DFT results

compound & symmetry & system & method & remark & computed band gap [eV] \\
\hline
tetragonal Ga$_3$S$_4$Sb & I4/mmm, #139 & -3% (001) biaxial strain & RPBE & - & 0.00 \\
trigonal AlGa$_3$In$_4$N$_8$ & P3m1, #156 & - & LDA & doubtful: so small a gap may close between the k-points & 0.06 \\